According to PBEsol, an Os_Fe center in FeRh6Pt (space group P4/mmm, No. 123) (substituted fraction x = 1/4) has a substitution energy E_sub of 0.09 eV.

According to PBEsol, Te substituting for Pb in tetragonal PbTiO3 (space group P4mm) (1 in 8) has a substitution energy E_sub of 3.38 eV.

According to PBEsol, a Ti_Hf center in HfCuSn (space group P63mc, No. 186) (substituted fraction x = 1/12) has a substitution energy E_sub of 0.17 eV.

At the r2SCAN+rVV10 level, an In_Ca center in double perovskite Ca2CoTeO6 (substituted fraction x = 1/8) (remark: doubtful: it includes the strain energy of another functional's geometry) shows a substitution energy E_sub of 4.97 eV.

According to HSE06, a Zn_In center (site 4 of 5) in In5AlAs3Sb3 (space group Pm, No. 6) (substituted fraction x = 1/10) has a substitution energy E_sub of 0.66 eV.

According to SevenNet-0 (machine-learned potential), a Sn_Al center in MnFe2Al (space group I4/mmm, No. 139) (substituted fraction x = 1/8) has a substitution energy E_sub of 1.34 eV.

At the PET-OMat-S (machine-learned potential) level, Ta substituting for Nb (site 1 of 3) in Nb5Ru (space group C2/m) (1 in 20) shows a substitution energy E_sub of -0.15 eV.

According to optB88-vdW, Ba substituting for Ca in CaZr2TeO8 (space group Cmmm) (1 in 4) (remark: doubtful: it includes the strain energy of another functional's geometry) has a substitution energy E_sub of 2.39 eV.

According to AM05, a S_C center in Sc3C2 (space group P-3m1, No. 164) (substituted fraction x = 1/14) (remark: doubtful: it includes the strain energy of another functional's geometry) has a substitution energy E_sub of -3.24 eV.

At the PBEsol level, a Ge_Ga center (next to 5 Ga) in CePdGa6 (space group P4/mmm, No. 123) (substituted fraction x = 1/24) shows a substitution energy E_sub of 0.19 eV.

According to TM, a Pb_Bi center in Pt5GaBi (space group P4/mmm, No. 123) (substituted fraction x = 1/4) has a substitution energy E_sub of 0.03 eV.

According to SevenNet-0 (machine-learned potential), a Ru_Ta center in B1 TaC (substituted fraction x = 1/16) has a substitution energy E_sub of 3.13 eV.